Computed values

ScNb3B8 (P6/mmm) / r²SCAN / formation energy -0.9 eV per atom
SrAgAuGe (Pmm2) / r²SCAN / formation energy -0.6 eV per atom
Rh4SbTe3 (Pm) / r²SCAN / formation energy -0.4 eV per atom
ZnBeTe2 (Pca21) / r²SCAN+rVV10 / formation energy -0.5 eV per atom
Li4InO2 (C2/m) / r²SCAN / formation energy -1.6 eV per atom
TiTa7Fe4Ir6Sn8 (Pmm2) / r²SCAN / formation energy -0.4 eV per atom
Ca2GaSnN3 (C2/m) / r²SCAN / formation energy -0.7 eV per atom
LiNbO3-type FeScO3 (R3c) / r²SCAN / formation energy -2.7 eV per atom
Zr2Fe12P7 (P-6) / r²SCAN / formation energy -0.6 eV per atom
TaO2(NO3) (I4/m) / r²SCAN+rVV10 / formation energy -1.6 eV per atom
Ca3WInAs5 (Cm) / r²SCAN / formation energy -0.8 eV per atom
ScW2Ge (P-1) / r²SCAN / formation energy -0.4 eV per atom